According to r²SCAN, Sr₂MnO₂Cl₂ in I4/mmm (-0.8% uniaxial strain along [001]) has a mean transverse normal strain of 0.119 %.
At the r²SCAN+SOC level, FrLuSe2 in R-3m (+0.8% biaxial strain in the (10-10) plane) shows an elastic strain energy of 1.067 meV/atom and a mean in-plane stress (negative in compression) of 0.662 GPa.
At the HSE level, ScGe in P2₁/m shows a DOS near EF (about ±0.4 eV) of 0.399 states/eV per atom and a highest Gamma-point phonon wavenumber of the calculated cell of 274.5 cm⁻¹.
According to MACE-MPA-0 (machine-learned potential), SrIrNiZn in R3m has a volume of 21 Å3/atom.
At the r²SCAN level, Ba4Zn in I4/mmm (remark: without LO-TO splitting) shows a highest-frequency Γ mode without LO–TO splitting of 97 cm⁻¹.
According to HISS, Y₆BiO₁₂ in R3̄ has a DOS near EF (about ±0.4 eV) of 0.443 states/eV per atom.
According to HSE, ScTaO₄ in C2/c (-3.6% biaxial strain in the (001) plane, other dimensions held) (remark: without LO-TO splitting) has a highest-frequency Γ mode without LO–TO splitting of 885 cm⁻¹.
At the DFT-LDA level, Hf₂GeN in P6₃/mmc (+2.4% biaxial strain in the (0001) plane) shows a volume of 15 Å3/atom.
At the r²SCAN level, CsH2As in C2 shows an avg. NN distance at the As site (2 neighbors) of 1.531 Å.
According to GGA-PBEsol, Li2MgHgF6 in R3 (+1% uniaxial strain along [0001]) has a frequency of the lowest Γ-point optical mode (negative values denote imaginary frequencies) of 97.10 cm⁻¹, an average high-frequency dielectric constant of 2.548, a n∞ (orientational average) of 1.596 and a Δn (ne − no) of -0.013.
At the HSE level, KAlTe₂ in I4/mcm shows a calculated band gap of 2.5 eV.
According to GGA-PBEsol, BaIr₂Cd in R3̄m has a C33 of 116.5 GPa, a C44 of 8.34 GPa and a ν (Hill average) of 0.338.
According to SevenNet-l3i5+D3(BJ) (machine-learned potential), ordered Sr₀.₈Ba₀.₂S in I4/mmm has a frequency of the lowest Γ-point optical mode (negative values denote imaginary frequencies) of 41.44 cm⁻¹.
At the MACE-MPA-0 (machine-learned potential) level, MgPbZnSe3 in P3m1 shows a volume of 30 Å3/atom.
At the PET-MAD-S 1.6 (machine-learned potential) level, W₂Ti₂CuAl₃ in P4mm (remark: without LO-TO splitting) shows a highest-frequency Γ mode without LO–TO splitting of 368 cm⁻¹.
According to r²SCAN, In4Sn4BiSb3 in P-43m (remark: doubtful) has a DOS near EF (about ±0.4 eV) of 0.480 states/eV per atom.
According to GGA-PBEsol, MgGeP₂ in I4̄2d (remark: doubtful) has an average high-frequency dielectric constant of 9.728 and a n∞ (orientational average) of 3.119.
At the optB88-vdW level, TeI₃ in Cm (remark: without LO-TO splitting) shows a highest-frequency Γ mode without LO–TO splitting of 173 cm⁻¹.
At the r²SCAN+D4 level, GaSiO₃ in P3̄1m shows an electron effective mass m* of 0.41 mₑ.
At the HSE level, SrMgPdGe₂ in F222 shows a calculated band gap of 0.0 eV.
According to r²SCAN, ordered In₀.₅Al₀.₅Sb₀.₂₅As₀.₇₅ in Cm has a D_calc of 4.837 g/cm3, an average nearest-neighbor distance of 2.529 Å, a lattice parameter along the a axis of 14.01 Å, a unit cell dimension b of 4.253 Å, a length of lattice vector c of 7.367 Å and an angle β between the conventional lattice vectors a and c of 99.75 °.
At the EAM (force field) level, Mo₂Co₃Pt in P6̄m2 shows an incompressibility of 157 GPa.
At the r²SCAN+rVV10 level, H₂Pb₂Se₂BrCl in Cm (remark: doubtful: the cell and its end members may not have kept one structure) shows a mixing enthalpy with respect to C2/m HPbSeBr and C2/m HPbSeCl of -0.031 meV/atom.
According to r²SCAN, NbVN2 in Imm2 (+1.2% uniaxial strain along [001]) has a volume of 10 Å3/atom.